DFT results

Calculations on N_O in low-density a-InGaZnO4 (4.75 g/cm³) (avg. over sites) with HSE06 (relaxed in HSE06) (remark: a learned potential made the glass; not checked against measurements, and a related check on crystals missed) yield an energy of the oxygen vacancy filling reaction with half a molecule of N2 (defect charge 0 unfilled and -1 filled, Fermi level at the conduction band minimum, negative if favoured) of 0.44 eV.